## SrRh<sub>2</sub>Ga<sub>2</sub>(100) (No. 129), 6.5 Å thick film
PBEsol results
work function: 3.82 eV

## LaPdGa(10-10) (No. 189), 6.2 Å thick film
HSE06 results
work function: 2.32 eV

## Ru<sub>5</sub>AuGa<sub>6</sub>(001) (No. 71), 12.7 Å thick film
optB88-vdW results
work function: 4.79 eV

## LaNiGe(11-20) (No. 194), 6.2 Å thick film
LDA results
work function: 3.60 eV

## Mn<sub>3</sub>Fe, slab model of the (0001) surface, t<sub>film</sub> ≈ 12 Å, surface ∥ parent {0001}_hex, Sn replacing the outermost Fe
LDA results
work function: 4.49 eV

## Nb<sub>2</sub>ZnAl<sub>3</sub>(10-10) (No. 194), 13.3 Å thick film
HSE06 results
work function: 4.23 eV

## CoAgAl2 (I-4m2), (100) surface, 9.1 Å film
LDA results
work function: 4.67 eV

## Hf<sub>3</sub>Ir<sub>2</sub>RhAl<sub>3</sub>(10-10) (No. 189), 6.2 Å thick film
HSE06 results
work function: 3.67 eV

## Ti<sub>2</sub>Nb<sub>5</sub>Mo(100) (No. 139), 4.6 Å thick film
HSE06 results
work function: 4.34 eV

## Ba<sub>3</sub>Al<sub>2</sub>GeSi, slab model of the (100) surface, around 11 Å in thickness, indices relative to the ordered structure's axes, outermost Al exchanged for Zn
BEEF-vdW results
work function: 2.93 eV

## W<sub>4</sub>Mo<sub>4</sub>Cr(010) (No. 69), 9.3 Å thick film
HSE12s results
work function: 4.27 eV

## La<sub>2</sub>PtSi<sub>2</sub>(010) (No. 12), 4.3 Å thick film
r2SCAN results
work function: 2.37 eV

## HfNb2IrO8 (Cmmm), (100) surface, 10.2 Å film
PBEsol results
work function: 5.37 eV

## YPd2Si2, (100) film, about 8 Å thick, with Ni for the outermost Pd
PBEsol results
work function: 4.18 eV

## MgCu<sub>4</sub>P<sub>2</sub>(001) (No. 136), 9.3 Å thick film
HSE06 results
work function: 5.06 eV

## hcp Al(10-11) (No. 194), 10.9 Å thick film
r2SCAN results
work function: 4.15 eV
observed: Al (fcc, Fm-3m): work function = 4.19 eV

## MnAuCuAl (F-43m), (110) surface, 6.5 Å film
PBEsol results
work function: 4.63 eV

## Pt<sub>3</sub>NiAl<sub>5</sub>(11-20) (No. 156), 4.1 Å thick film
HSE06 results
work function: 4.63 eV

## ZrMn<sub>6</sub>Ge<sub>6</sub>(10-11) (No. 191), 3.8 Å thick film
r2SCAN results
remark: doubtful
work function: 4.52 eV

## HfZr<sub>2</sub>C<sub>3</sub>(10-10) (No. 164), 8.5 Å thick film
r²SCAN+rVV10+SOC results
work function: 3.66 eV

## CaMgIn(100) (No. 129), 4.4 Å thick film
r2SCAN results
work function: 3.26 eV

## Co4GaSe8 (F-43m), (001) surface, 15.0 Å film
vdW-DF3-opt1 results
work function: 5.29 eV

## BaFe<sub>2</sub>Si<sub>2</sub>(101) (No. 139), 11.4 Å thick film
r2SCAN results
work function: 3.96 eV

## Ca<sub>3</sub>RhCu(001) (No. 59), 12.9 Å thick film
HSE06 results
work function: 3.13 eV